NbWS2Se2 (P3m1, no. 156); optB86b-vdW; DOS near E_F (about ±0.4 eV): 0.386 states/eV per atom
CoSBr (Pmmn, no. 59), nanosheet, 1 layer; WC+SOC (remark: doubtful: differences from other cells or methods may come from unequal k-meshes, smearings or other settings); DOS near E_F (about ±0.2 eV): 0.331 states/eV per atom
6H-SiC (P63mc); GGA-PBEsol; a-axis lattice constant: 3.079 Å; unit-cell parameter c: 15.11 Å [lab value: a = 3.08, c = 15.1 Å (α, 298 K)]
Al3P2As (P3m1), neutral P vacancy (site 1 of 2), 24-atom cell, from the pure elements; GGA-PBEsol (remark: doubtful: it includes the strain energy of another functional's geometry); ΔE_f: 3.75 eV
Al4NiPtCo2 (P4/mmm, no. 123), (110) surface plane, 9.9 Å film; GGA-PBEsol; DOS near E_F (about ±0.2 eV): 0.593 states/eV per atom
Al5In2AsSb6 (P1, no. 1), neutral indium interstitial, 28-atom cell, from the pure elements; PBE+D3 (remark: doubtful: it includes the strain energy of another functional's geometry); ΔE_f: 2.16 eV
ordered Ga0.5Al0.5N (P3m1, no. 156), zinc dopant on an aluminum site (site 2 of 3), 16.7% Zn; r²SCAN (remark: doubtful: a missing or small moment may come from starting with too little spin, or none); theoretical largest energy gap near the Fermi level: 2.018 eV
ReMo2NbS8 (Pmm2, no. 25); r2SCAN+D3(BJ); crystallographic density D_x: 5.623 g/cc; mean distance to the closest neighbouring atom: 2.400 Å; a-axis lattice constant: 3.235 Å; unit-cell edge length b: 11.94 Å; unit-cell parameter c: 5.560 Å; average distance from Mo to its 6 nearest neighbors: 2.411 Å
Cr2WMoSi8 (P-1, no. 2); GGA-PBEsol; volume: 12.5 Å³ per atom
PtPdSTe (R3m, no. 160), nanosheet, 1 layer; r2SCAN+D3(BJ); E_f: -0.13 eV per atom
ordered Mo0.75W0.25Si2 (Immm, no. 71); SevenNet-l3i5 (machine-learned potential); arithmetic mean of the Voigt and Reuss shear moduli: 95.42 GPa; Hill Young's modulus E_H: 247.9 GPa
ordered Al0.25Ga0.75P (P-43m, no. 215); GGA-PBEsol; theoretical largest energy gap near the Fermi level: 1.475 eV; theoretical occupied-unoccupied gap: 1.475 eV
PdPtTe4 (P21/c, no. 14), (001) surface plane, 9.9 Å film; GGA-PBEsol; surface energy σ: 0.43 J m-2
InGaO3 (R3c, no. 161), (11-20) surface plane, 10.5 Å film; r²SCAN; mean distance to the closest neighbouring atom: 1.940 Å; geometric slab thickness excluding atomic radii: 9.695 Å; shortest nearest-neighbor distance: 1.835 Å
vacancy-ordered double perovskite Rb2PdCl6 (Fm-3m); LDA+SOC (remark: doubtful); reciprocal of the direction-averaged inverse hole effective mass: 1.422 m0
ordered ZnS0.8Te0.2 (I-4m2, no. 119); SevenNet-l3i5 (machine-learned potential); volume: 22.0 Å³ per atom